Q: What does DFT-r2SCAN give for fluorine in an interstitial position (F_{i}) in zinc-blende GeSi (space group F-43m) (ordered host, defect in charge state +1) (remark: its structure depends on the supercell's size)?
A: The nearest-neighbor F–Si distance is 1.69 Å, the nearest-neighbor F–Ge distance is 1.98 Å, the distance between F and its 2nd closest neighboring Ge atom is 3.01 Å, the distance between F and its 2nd closest neighboring Si atom is 3.11 Å, the 3rd shortest F–Ge interatomic distance is 3.16 Å and the 3rd shortest F–Si interatomic distance is 3.19 Å.